Computed values

TiMoAuAl [Pmmm] | optB88-vdW | density of states N(E) averaged over approximately EF ± 0.2 eV: 0.646 states/eV per atom | average band velocity magnitude at EF: 3.040 10⁵ m/s
ordered PtSe1.5Te0.5 [P3m1], ε_[1-100] = -2%, uniaxial | r2SCAN+D3(BJ) | density of states N(E) averaged over approximately EF ± 0.2 eV: 0.242 states/eV per atom | energy relative to the unstrained structure: 3.151 meV per atom | applied uniaxial stress (σ > 0 for tension): -2.290 GPa
Ti3Au2NiGaAl2 [Amm2], fixed Ti3Rh2NiGaAl2 cell | HSE12s | density of states N(E) averaged over approximately EF ± 0.2 eV: 0.428 states/eV per atom
V4ZnInN2 [P-6m2] | r2SCAN | density of states N(E) averaged over approximately EF ± 0.2 eV: 0.705 states/eV per atom